First-principles data

CHGNet 0.3.0 (machine-learned potential) predicts that BeZnSe₂ in P4̄m2, tetragonal (uniaxial strain ∥ [001]: +1%) has a volume of 20.1 Å³ per atom.
DFT (r2SCAN) gives CdRh2Sn in Fm-3m a volume of 16.3 Å³ per atom.
HISS gives V₅Si in Cmmm, orthorhombic (P = 4.5 GPa) a density of states within about 0.2 eV of the Fermi level of 0.470 states/eV per atom.
optB88-vdW gives Hf₃TaS₆Se₂ in C2/m, monoclinic a formation energy of -1.60 eV per atom.
DFT-PBEsol gives LiCdCl3 in Pm-3m a volume of 26.8 Å³ per atom.
optB88-vdW predicts that La₂Rh in R3̄m, rhombohedral (biaxial ε∥ = -0.8%, (0001) plane) has a volume of 32.5 Å³ per atom.
DFT-PBEsol predicts that GaAl2N3 in Immm (remark: without LO-TO splitting) has a highest zone-center phonon frequency of 645 cm⁻¹.
HSEsol gives AgYPd₂ in P4/mmm, tetragonal a density of states within about 0.2 eV of the Fermi level of 0.246 states/eV per atom and a mean Fermi velocity of 6.437 10⁵ m/s.
DFT (r2SCAN) predicts that Ba₂N₂H in C2/c, monoclinic (biaxial ε∥ = -1%, (001) plane) (remark: without LO-TO splitting) has a highest zone-center phonon frequency of 1312 cm⁻¹.
PET-OMAD-S (machine-learned potential) gives Y4Se3S in Pm-3m (remark: without LO-TO splitting) a highest zone-center phonon frequency of 243 cm⁻¹.
DFT-PBEsol gives Li₅HF₄ in R3̄m, rhombohedral ((0001) in-plane biaxial strain of +3%, no out-of-plane cell relaxation) a static dielectric constant of 12.3.
HSE06+D3(BJ) predicts that La2CuZn in R3m (remark: doubtful: it relaxed to a cell whose proportions differ from the given one's by over 8%) has a computed band gap of 0.00 eV.
Experiment gives Nb6C5 (phase not stated) a band gap of 0 eV (a metal, no gap). hybrid DFT (HSE06) predicts that monoclinic Nb₆C₅ in C2/m, monoclinic has a computed band gap of 0.00 eV.
HSE06+BSE predicts that LaPbSbO₆ in P312, trigonal (biaxial ε∥ = -1%, (112̄0) plane) has a refractive index at 589 nm with excitons of 2.097.
r²SCAN+SOC predicts that MgYZn2Pb in I-4m2 has a density of states within about 0.2 eV of the Fermi level of 0.232 states/eV per atom.
WC gives ScNiGe in P-62m a density of states within about 0.2 eV of the Fermi level of 0.597 states/eV per atom.